ωB97M-V//ωB97X-D3(BJ) predicts that the gas-phase dissociative ionization e⁻ + Ni(NMe2)2 → Ni(NMe2) + NMe2⁺ + 2 e⁻ (remark: not checked against measurements; a ground state's spin is unsure; the ion is taken intact, though it has a lower isomer) has a minimum energy thermochemically required for the reaction at 0 K of 11.62 eV.